With r2SCAN on r2SCAN+rVV10 geometries, we obtain for a C atom (bonded to 2 H, and to N and Ti of the surface) of intact adsorbed CH2 on bare TiN (100) substrate (coverage 0.86 per nm²) a ground-state QTAIM charge of C of 0.07 e, a C Bader charge (core-hole state, incl. hole charge) of -0.84 e and an adsorbate Bader electron gain in the core-hole state (overstates charge transfer) of 1.05.
With PBEsol ΔSCF on r2SCAN+rVV10 geometries, we obtain for a surface O atom (bonded to Mo of the adsorbate; 1.0 Å above the adsorbate-free surface's top heavy atom) beside reacted MoF6 (split into F5MoO (with O from the slab, on Zn) and F (on Zn)) on wurtzite ZnO(101̄0) bearing 11.9 F per nm² after fluorination (coverage 0.75 per nm²) (remark: its lab check passed, but had no case like this; the surface is metastable, as it has a lower form; other products may be lower; less sure, as electrons probably drifted into a level that the hole pulls down) an O 1s BE (vs. E_vac of the adsorbate-free surface, one-point calibration to experiment) of 538.41 eV and an O 1s binding energy shift relative to the substrate peak of 1.22 eV.
Calculations on gaseous TiH (name: titanium monohydride) with G0W0@ωB97X-D3(BJ)//ωB97X-D3(BJ) (remark: not checked against measurements) yield a negative of the energy of occupied level 1 relative to vacuum, counted from the highest, degenerate levels grouped of 6.5 eV, a negative of the energy of occupied level 2 relative to vacuum, counted from the highest, degenerate levels grouped of 7.5 eV, a negative of the energy of occupied level 3 relative to vacuum, counted from the highest, degenerate levels grouped of 9.3 eV and a negative of the energy of occupied level 4 relative to vacuum, counted from the highest, degenerate levels grouped of 9.7 eV.
Calculations on the recoil ejection of HfF5 from the surface of rearranged form of bare monoclinic HfO2(001), then modified (O replaced by 2 F: 8.5 per nm²) (kick along the outward normal to the group HfF5 as a whole with ligands that it shared with its neighbours, which has 1 Hf-O, 1 Hf-F and 5 F-Hf bonds to the surface and whose Hf lies 1.57 Å below the highest atom, 1.06 nm² cell at 0 K) with RPBE on r2SCAN geometries (remark: not checked against measurements) yield a ΔE for removal of neutral HfF₅ to infinity (all atoms frozen) of 10.53 eV.
With RPBE + defect scattering theory, we obtain for P on Si's site near Si on Rh's site in RhSi (Pnma) (remark: not checked against measurements; only the initial slope, as a whole at.% may add far less) an isotropic average of the dilute-limit defect resistivity per at.% of 233 μΩ cm per at.%.
Calculations on a Si atom (in H6NSi3; bonded to 2 H and N, and to 3 Pd of the surface; one of 3 alike) of reacted trisilylamine (split into H6NSi3 (on Pd) and 3 × H (on Pd)) on clean (111) surface of palladium (coverage 0.95 per nm²) with r2SCAN on r2SCAN+rVV10 geometries (remark: other products may be lower) yield a ground-state QTAIM charge of Si of 2.32 e, a Si Bader charge (core-hole state, incl. hole charge) of 1.31 e and an adsorbate Bader electron gain in the core-hole state (overstates charge transfer) of 1.30.
With PBEsol, we obtain for diffusion of the pair of substitutional Al and a vacancy on Ni sites along the (110) twin boundary in MnP-type NiSi (remark: not checked against measurements; a path might leave an antisite behind) a migration energy barrier in the [001] direction of 2.21 eV, a migration energy barrier in the [11̄0] direction of 2.21 eV, a lowest activation energy for migration along the boundary minus that in the bulk of 0.03 eV and a migration barrier in the easiest direction minus the bulk's, plus the segregation energy of -0.98 eV.
Calculations on a suspended 1.94 nm diameter [110]-oriented nanowire of cubic nickel monoaluminide (NiAl) (No. 221) (102 atoms per repeat, as Al51Ni51) with r²SCAN yield an average change in bond distances from the unrelaxed bulk cut to the optimized geometry of -0.7 % and a greatest width of the nanowire between atomic centres of 18.7 angstrom.
Calculations on the reaction NiCp(NO)* → Ni(Cp)* + NO* on Si-terminated NiSi2(111) precovered with 5.2 CH3 per nm² (1.15 nm² cell) with optB88-vdW//rev-vdW-DF2 (remark: the same calculation in rev-vdW-DF2 missed its lab check on clean surfaces' barriers) yield a transition-state energy relative to the adsorbed reactant of 0.60 eV and an E_TS − E(gas-phase reactant) of -0.62 eV.
Calculations on an O atom (bonded to 1 In, 1 Ga and 1 Zn at 1.81 to 2.05 Å) in amorphous mixed oxide of indium, gallium and zinc in the atomic proportions 2:1:1 (defect-free, quenched sample 8) with LAK on r2SCAN geometries (remark: such values missed their lab check; a learned potential made the glass) yield a ¹⁷O NMR quadrupolar coupling parameter C_Q of 4.07 MHz.
Calculations on one Pd adatom at the A step of Ag(111), the step with a square microfacet with transition-state theory on r2SCAN+rVV10 (remark: this method missed its lab check on barriers) yield a jump rate per path over the step edge to the lower terrace at 25 °C of 0.21 s⁻¹, a jump rate per path over the step edge to the lower terrace at 100 °C of 81 s⁻¹, a jump rate per path over the step edge to the lower terrace at 250 °C of 71000 s⁻¹ and a jump rate per path over the step edge to the lower terrace at 400 °C of 3.1e+06 s⁻¹.
With ωB97M-V//r2SCAN+rVV10, we obtain for WF₆ adsorbed on clean zinc-blende ZnS(110) (coverage 0.82 per nm², intact) (remark: the same calculation in r2SCAN+rVV10 missed its lab check) an adsorption energy (negative if bound) of -0.41 eV.
With r2SCAN on HSE06 geometries, we obtain for a substitutional Li impurity in cubic diamond (carbon) (charge -1, spin 1, about Cs symmetry, nucleus: C with 3 C at 1.47 to 1.50 Å and 1 Li at 1.71 Å, 2.84 Å from the atom with the most spin) (remark: in a test radical the isotropic part was over 25% off the all-electron value) a ¹³C isotropic hyperfine parameter a_iso of 30.9 MHz and a ¹³C anisotropic hyperfine parameter b (A∥ = a + 2b) of 14.9 MHz.
With HSE06 (relaxed in HSE06) + transition-state theory with r2SCAN prefactors, we obtain for V_O defect in amorphous In-Mg-Zn oxide, In/Mg/Zn = 3/1/2 (mean over sites) (remark: a learned potential made the glass; not checked against measurements) a log10 of the vacancy hop rate (s⁻¹), lowest-barrier hop, charge state +2, 100 °C of 2.8, a log10 of the vacancy hop rate (s⁻¹), lowest-barrier hop, charge state +2, 250 °C of 5.7 and a log10 of the vacancy hop rate (s⁻¹), lowest-barrier hop, charge state +2, 400 °C of 7.4.
With r²SCAN, we obtain for Ni substituting for In at the In-core Lomer edge dislocation in cubic indium phosphide (InP) (No. 216) (Burgers vector 1/2⟨110⟩, line along ⟨110⟩, glide plane (001), core structure: 5/7 ring, one defect per 16.7 Å of line) (remark: this method missed its lab check in Si; may be much too strong, as the cell's other dislocations add to the shear; includes the potential of a charged line, which depends on the cell; the crystal between the cell's cores is strongly sheared) a defect–dislocation interaction energy at E_F = E_g/2 above the VBM, attraction counted as positive, charge +1 at the core and -1 in bulk of 0.62 eV and a dislocation binding energy of the defect with charge -1, positive if attractive of 0.24 eV.
With HSE06, we obtain for substitutional N on the O site near the interface of SiO₂ on the polar faces of GaN (6.0 Å into the amorphous SiO2 from interface 2, the N face, (000-1), of GaN against SiO2, at a site bonded to 2 Si) (remark: one site in one model) a net spin magnetic moment in charge state +2 of 1 Bohr magnetons, a shortest bond distance from the N atom, to a neighbouring O, charge state +2 of 1.305 angstrom, an atomic charge of N in the intrinsic atomic orbital basis, charge state +2 of -0.51 e and a largest atomic Hirshfeld spin population, on O, charge state +2 of 0.60 Bohr magnetons.
Calculations on SiH₃N(CH₃)₂* on CoSi₂(111) (Si-terminated) with 5.4 Co per nm² pre-adsorbed (1.12 nm² cell) with RPBE//rev-vdW-DF2 (remark: the same calculation in rev-vdW-DF2 missed its lab check on clean surfaces; an adsorbed state may be short-lived; it may split as it lands) yield an adsorption energy E_ads (negative = bound) of -1.69 eV.
Calculations on an O atom (bonded to 4 Zn at 1.91 to 2.01 Å) in amorphous Ga-Zn oxide (Ga:Zn = 1:5) (defect-free, quenched sample 5) with r2SCAN with semicore states (remark: such values missed their lab check; a learned potential made the glass; the sign means little, as η is near 1) yield a ¹⁷O NMR quadrupolar coupling parameter C_Q of -1.13 MHz.
Calculations on the (111) surface of SrTiO3 (Pm-3m) (cubic perovskite structure, 15.8 Å slab, relaxed in the 1×1 cell, a cut that shares one atomic plane's atoms between the two sides, with O outermost on one side and Sr and O on the other, on the side cut with Sr and O outermost, for the O atom 0.52 Å below the outermost atom) with r²SCAN (remark: in r2SCAN the structure is unstable, or nearly so, even before it's strained; may depend on the slab's thickness) yield a vertical shift from the bulk lattice site (positive towards the vacuum) of -0.29 angstrom, a lateral displacement relative to the bulk-terminated position of 0.48 angstrom, a net Bader charge of -1.28 e and a minimum O-Ti distance of 1.797 angstrom.
With rev-vdW-DF2, we obtain for HCl adsorbed on the Cl-precovered (7.8 nm⁻²), Al/Ir-terminated IrAl(110) surface (1.02 nm² cell) a length of the Cl–H bond in the adsorbed state of 1.30 angstrom.
Calculations on wurtzite-structure GaN containing 8.33 at.% strontium and 8.33 at.% zirconium relative to total cations (stress-free, one quasi-random Ga40Sr4Zr4N48 cell, single domain) with r2SCAN+rVV10 (remark: this method missed its lab check) yield a d33 of 4.7 pm/V, a d31 of -2.2 pm/V, a d15 of -4.5 pm/V and an effective piezoelectric coefficient d33,f of a clamped film along c of 3.13 pm/V.
With r2SCAN on HSE06 geometries, we obtain for a Be-for-Ga substitution adjacent to a Be-for-Ga substitution in beta-gallium(III) oxide (charge -1, spin 1/2, on the Ga site with 4 O at a mean 1.84 Å and the Ga site with 4 O at a mean 1.84 Å, about Cs symmetry, nucleus: Ga with 4 O at 1.83 to 1.87 Å, 3.45 Å from the atom with the most spin, mean of 2 alike) (remark: the isotropic part lacks core polarization; in a test radical the isotropic part was over 25% off the all-electron value) a ⁶⁹Ga isotropic hyperfine coupling of -11.2 MHz and a Ga-69 dipolar hyperfine constant A_dip (A∥ = A_iso + 2A_dip) of 0.49 MHz.
Calculations on interstitial hydrogen close to the interface of a-Al₂O₃ on 1L WSe₂ (0.4 Å into the monolayer WSe2 from interface 2, bonded to 1 O at charge +1, bonded to 2 Al at charge -1) with HSE06+D3(BJ) (remark: one site in one model; its depth differs with its charge) yield a net spin magnetic moment in charge state -1 of 0.00 Bohr magnetons, a shortest bond distance from the H atom, to a neighbouring Al, charge state -1 of 1.653 angstrom and an atomic charge of H in the intrinsic atomic orbital basis, charge state -1 of -0.27 e.
With HSE06, we obtain for Co on Si's site in 3C-SiC (F-43m) (net spin 3 μB at charge 0 and 4 μB at charge -1, in a metastable form at charge 0) (remark: the spin is unsure; such values missed their lab check) a relaxation energy in charge state 0, from the equilibrium geometry of charge state -1 of 0.27 eV, a Huang–Rhys factor in charge state 0, starting from the geometry of charge state -1 of 4.3, an effective phonon energy ħΩ in charge state 0, along the 0/-1 configuration coordinate of 53 meV, a relaxation energy in charge state -1, from the equilibrium geometry of charge state 0 of 0.29 eV, a Huang–Rhys factor in charge state -1, starting from the geometry of charge state 0 of 4.2 and an effective phonon energy ħΩ in charge state -1, along the 0/-1 configuration coordinate of 58 meV.